rhombohedral SbInO₃ (R3c, no. 161) / LDA (remark: doubtful: it includes the strain energy of another functional's geometry) / energy of formation: -1.61 eV/atom
Fe2CoGe (F-43m) / OFR2 (remark: doubtful: it includes the strain energy of another functional's geometry) / energy of formation: -0.16 eV/atom